## Li4AuCuSb2 (R3m), +3% biaxial strain in the (0001) plane
PET-OMat-S (machine-learned potential) results
elastic strain energy: 11.24 meV per atom
average of the two in-plane principal stresses (tension taken as positive): 3.303 GPa

## TiMo6 intermetallic (Fmmm, orthorhombic), under biaxial strain of -2.4% in the (010) plane, other dimensions fixed
SevenNet-l3i5 (machine-learned potential) results
elastic strain energy: 31.99 meV per atom
average of the two in-plane principal stresses (tension taken as positive): -14.22 GPa

## Sn3Ge (P-4m2), -2.4% biaxial strain in the (001) plane, other dimensions held
GFN1-xTB (tight binding) results
elastic strain energy: 15.71 meV per atom
average of the two in-plane principal stresses (tension taken as positive): -3.574 GPa

## GeSi7 (I-42m, tetragonal), -0.5% equibiaxial strain in (001)
PBE results
elastic strain energy: 0.541 meV per atom
average of the two in-plane principal stresses (tension taken as positive): -0.819 GPa

## t-hafnium oxide, +0.75% equibiaxial strain in (001)
PBE results
elastic strain energy: 2.090 meV per atom
average of the two in-plane principal stresses (tension taken as positive): 4.170 GPa

## barium zirconium titanium oxide Ba2ZrTiO6 (Pmm2, orthorhombic), under uniaxial strain of +0.75% in the [001] direction
PET-MAD-S 1.6 (machine-learned potential) results
elastic strain energy: 0.440 meV per atom
σ (uniaxial, tension positive): 1.319 GPa

## magnesium zirconium nitride Mg4ZrN4 (P-43m, cubic), under biaxial strain of +1.5% in the (001) plane, other dimensions fixed
PET-OMAD-S (machine-learned potential) results
elastic strain energy: 5.578 meV per atom
average of the two in-plane principal stresses (tension taken as positive): 4.394 GPa

## aluminum nitride (AlN), under biaxial strain of +2.4% in the (11-20) plane, other dimensions fixed
PET-OMat-S (machine-learned potential) results
elastic strain energy: 16.80 meV per atom
average of the two in-plane principal stresses (tension taken as positive): 10.16 GPa

## HfSSe (P3m1, trigonal), under uniaxial strain of -1.5% in the [1-100] direction
LDA results
elastic strain energy: 2.344 meV per atom
σ (uniaxial, tension positive): -2.018 GPa

## AsTe (Fm-3m), +1% biaxial strain in the (111) plane, other dimensions held
PBEsol results
elastic strain energy: 2.026 meV per atom
average of the two in-plane principal stresses (tension taken as positive): 1.442 GPa

## gallium oxide (Ga2O3) (R-3, rhombohedral), under uniaxial strain of +1.2% in the [0001] direction
GFN1-xTB (tight binding) results
elastic strain energy: 0.699 meV per atom
σ (uniaxial, tension positive): 1.736 GPa

## GaBP2 (R3m, rhombohedral), -1.5% equibiaxial strain in (0001)
PET-OMat-S+D3(BJ) (machine-learned potential) results
elastic strain energy: 4.649 meV per atom
average of the two in-plane principal stresses (tension taken as positive): -3.285 GPa

## 4H-Ge (P63/mmc), +3% biaxial strain in the (10-10) plane, other dimensions held
Tersoff (force field) results
elastic strain energy: 22.66 meV per atom
average of the two in-plane principal stresses (tension taken as positive): 4.998 GPa

## zirconium diantimonide (ZrSb2) (Fddd, orthorhombic), -2.25% equibiaxial strain in (100)
PBE results
remark: doubtful
elastic strain energy: 13.07 meV per atom

## magnesium sulfide (MgS) (P3m1, trigonal), +1% equibiaxial strain in (0001)
PBE results
elastic strain energy: 1.441 meV per atom
average of the two in-plane principal stresses (tension taken as positive): 0.990 GPa

## Hg2Zn2SeTe3 (Pm, monoclinic), +2% equibiaxial strain in (001)
PBE results
elastic strain energy: 5.271 meV per atom
average of the two in-plane principal stresses (tension taken as positive): 1.452 GPa

## TaNbAs2 (Imm2), +0.5% biaxial strain in the (001) plane
r2SCAN results
elastic strain energy: 0.842 meV per atom
average of the two in-plane principal stresses (tension taken as positive): 1.692 GPa

## GaAl2PAs2 (P3m1, trigonal), -1.2% equibiaxial strain in (0001)
GFN1-xTB (tight binding) results
elastic strain energy: 2.823 meV per atom
average of the two in-plane principal stresses (tension taken as positive): -1.746 GPa

## tungsten titanium carbide WTi3C4 (R-3m, rhombohedral), +1% equibiaxial strain in (0001)
PET-OMat-S (machine-learned potential) results
elastic strain energy: 3.519 meV per atom
average of the two in-plane principal stresses (tension taken as positive): 5.464 GPa

## barium titanium niobium sulfide Ba2TiNbS6 (P-3m1, trigonal), under uniaxial strain of -1.6% in the [1-100] direction
CHGNet 0.3.0 (machine-learned potential) results
remark: doubtful: this method may have relaxed the cell to another structure than the given one
elastic strain energy: -2.549 meV per atom
σ (uniaxial, tension positive): -0.650 GPa

## Ru2SnSeS2 (Pc), +3% uniaxial strain along [010]
PET-MAD-S 1.6 (machine-learned potential) results
elastic strain energy: 11.23 meV per atom
σ (uniaxial, tension positive): 6.636 GPa

## rhenium trioxide (ReO3) (P6322, hexagonal), +3% equibiaxial strain in (0001)
MACE-MPA-0 (machine-learned potential) results
elastic strain energy: 17.38 meV per atom
average of the two in-plane principal stresses (tension taken as positive): 7.777 GPa

## cadmium zinc oxide CdZn5O6 (Pmm2, orthorhombic), under biaxial strain of +2.4% in the (001) plane, other dimensions fixed
PBE results
remark: doubtful
elastic strain energy: 10.99 meV per atom

## 6H-zinc sulfide, -4.5% equibiaxial strain in (0001)
PET-OMat-S (machine-learned potential) results
elastic strain energy: 40.04 meV per atom
average of the two in-plane principal stresses (tension taken as positive): -7.351 GPa

## platinum palladium germanide PtPdGe2 (Pmn21, orthorhombic), under uniaxial strain of -1% in the [100] direction
SevenNet-0 (machine-learned potential) results
elastic strain energy: 0.200 meV per atom
σ (uniaxial, tension positive): -0.386 GPa

## IGZO (InGaZnO4) (R3m, rhombohedral), +0.75% equibiaxial strain in (0001)
PBE+D3(BJ) results
elastic strain energy: 0.990 meV per atom
average of the two in-plane principal stresses (tension taken as positive): 1.911 GPa

## tungsten titanium oxide WTiO4 (Cmmm, orthorhombic), +2% equibiaxial strain in (010)
PBE results
remark: doubtful
elastic strain energy: 15.60 meV per atom

## low cristobalite (silica), under uniaxial strain of +1% in the [110] direction
PBE results
remark: doubtful: the reference from which the result counts may be unsound
elastic strain energy: 0.326 meV per atom
σ (uniaxial, tension positive): 0.498 GPa

## tin silicide SnSi7 (Pm, monoclinic), -0.5% equibiaxial strain in (001)
GFN1-xTB (tight binding) results
elastic strain energy: 0.445 meV per atom
average of the two in-plane principal stresses (tension taken as positive): -0.611 GPa

## B2NP (R3m, rhombohedral), +2% equibiaxial strain in (0001)
PBE results
elastic strain energy: 10.59 meV per atom
average of the two in-plane principal stresses (tension taken as positive): 9.354 GPa

## Ge3Si7 (Imm2, orthorhombic), -0.8% equibiaxial strain in (001)
PBEsol results
elastic strain energy: 1.335 meV per atom
average of the two in-plane principal stresses (tension taken as positive): -1.300 GPa

## Al2PAs (R3m, rhombohedral), +1.5% equibiaxial strain in (0001)
GFN1-xTB (tight binding) results
elastic strain energy: 4.225 meV per atom
average of the two in-plane principal stresses (tension taken as positive): 2.049 GPa